Within harmonic transition-state theory on RPBE//rev-vdW-DF2, H abstraction from NH3* to give NH2* and H* on Mo(110) bearing 1.7 PhEt per nm² (1.75 nm² cell, PhEt: ethylbenzene) (remark: the search may have missed a lower arrangement of the layer; any barrier to entering the layer is left out) is found to have a log10 of the reaction probability per collision from the gas (300 °C, if the layer doesn't block it) of -6.6.
CH2NH2 adsorbed on Cu(111) was studied in optB88-vdW//rev-vdW-DF2 (remark: the same calculation in rev-vdW-DF2 missed its lab check), where its formation energy (against CH4(g), NH3(g) and H2(g)) equals 1.32 eV.
the aqueous oxidation of the Si-Si bond of Si(OSiH3)2(SiH3)-SiH3 (a cluster model of silicon under its native oxide) by HO2⁻ (3 further explicit waters, etchant at 1 mol/L, multistep oxidation) was studied in ωB97M-V/C-PCM//B3LYP-D4 (remark: this method missed its lab check), where its Gibbs energy of the reactant complex relative to the separated reactants (25 °C) equals 18.3 kJ/mol, its Gibbs energy of the intermediate relative to the separated reactants (adduct, 25 °C) equals -19.0 kJ/mol, its Gibbs energy of the second transition state relative to the separated reactants (Si-O forms, Si-Si breaks and O-O breaks, 25 °C) equals 9.7 kJ/mol and its Gibbs energy of the product complex relative to the separated reactants (25 °C) equals -561.5 kJ/mol.
Within HSE, B on Si's site next to a vacancy of C in 4H-SiC (P63mc) (4H polytype, charge 0, spin 1/2, on the hexagonal site of C and the quasi-cubic site of Si, about Cs symmetry, nucleus: C with 4 Si at 1.88 Å, 1.88 Å from the atom with the most spin, mean of 2 alike) is found to have a principal ¹³C hyperfine value (smallest in size) of 8.96 MHz, a principal ¹³C hyperfine value (middle in size) of 9.19 MHz, a principal ¹³C hyperfine value (largest in size) of 19.4 MHz and a core-polarization part of the isotropic ¹³C hyperfine coupling of -2.67 MHz.
Within r2SCAN+rVV10, the silicon (111) surface, fully hydrogen-terminated with one H per top Si atom, after adsorbing 5.2 HF per nm² (in-plane supercell area: 1.15 nm2) (remark: a rebuilt layer, which a real surface needn't reach; from a provisional projection) is found to have a mean F-Si ICOHP (added F bonded to 1 Si) of -8.47 eV and a mean F-Si bond order ICOBI (added F bonded to 1 Si) of 0.68.
Within HSE06-D3(BJ)//r2SCAN+rVV10, the etch step (*N)3Si(NH2) + HF(g) + NH3(g) → (*N)2SiF(NH2) + *NH + NH3(g) (HF breaking the Si-N back bond, with NH3 as the proton's relay) on a-Si3N4 with 4.3 NH2/nm² and 4.3 NH/nm² (reaction site: Si, initial bonds to N: 1.72, 1.75, 1.77 and 1.77 Å, bond broken: 1.77 Å, cell area: 1.16 nm²) (remark: not checked against measurements; one patch of a glass that a learned potential made; one site of one small amorphous model; the surface is metastable, as it has a lower form) is found to have a co-adsorption energy of both molecules before reaction (negative if bound) of -1.33 eV.
Tetrakis(dimethylamido)zirconium adsorbed on a full inhibitor layer of (dimethylamino)trimethylsilane (bound by SiMe3(NMe2) + H* → SiC3H9* + C2H7N; 3.0 per nm²), less one molecule per cell, on hydroxylated monoclinic ZrO2(-111), with 4.5 bridging OH per nm² (1.33 nm² cell) was studied in optB88-vdW//r2SCAN+rVV10 (remark: not checked against measurements; includes a rearrangement of the surface), where its molecular adsorption energy (negative if bound) equals -1.23 eV.
Within r2SCAN-D4/SMD//B3LYP-D4, the aqueous cleavage of the Ge-Ge bond of Ge(GeH3)(OH)2-GeH3 (a cluster model of germanium) by water (helped by F⁻) (extra explicit waters: 3, etchant: 1 M, mechanism: associative, path: alternative to the lowest found) (remark: this method missed its lab check; ωB97M-V's barriers for Ge and SiGe are far above those from measured etch rates) is found to have a Gibbs energy barrier at 25 °C (largest rise from the reactants or any minimum reached first) of 105.1 kJ/mol.
Within r2SCAN with semicore states, an O atom (bonded to 1 In and 3 Ga at 1.86 to 2.62 Å) in amorphous InGaZnO4 (cooled at 270 K/ps) (defect-free, quenched sample 4) (remark: such values missed their lab check; a learned potential made the glass; the sign means little, as η is near 1) is found to have a quadrupole coupling C_Q of ¹⁷O of -3.46 MHz.
The etch step *ReCl + *Cl → ReCl2(g) (the Re is an adatom, and takes Cl from the terrace) on Re(0001) whose terrace holds 3.8 Cl atoms per nm² (in-plane supercell area: 1.05 nm2) was studied in transition-state theory on rev-vdW-DF2//r2SCAN+rVV10 (remark: not checked against measurements; a higher saddle may lie on the way; the products lie above the transition state), where its log10 of the rate constant of crossing the barrier in s⁻¹ (25 °C) equals 2.9, its log10 of the rate constant of crossing the barrier in s⁻¹ (250 °C) equals 7.2 and its log10 of the rate constant of crossing the barrier in s⁻¹ (600 °C) equals 9.5.
Within HSE, Cl substituting for Te in tellurantimony (Sb2Te3) (site 3a, first shell 6 × Sb at 3.17 Å on average, μi = μi(elemental)) (remark: an unsure finite-size correction; not checked against measurements) is found to have a formation energy with Fermi level in mid gap of -0.59 eV, a most stable charge with Fermi level in mid gap of 1 e and a formation energy with Fermi level at valence band top (charge +1) of -0.80 eV.
Within PBEsol ΔSCF on r2SCAN geometries, a B–vacancy defect pair (B_{Al}–V_{N}) in wurtzite AlN (charge -1, atom: Al with 3 N at 1.92 to 2.06 Å and 1 B at 2.30 Å, 1.7 Å from the defect) (remark: such values missed their lab check, which had only other elements) is found to have a core-level Al 2p binding-energy shift (relative to the perfect crystal) of -0.82 eV.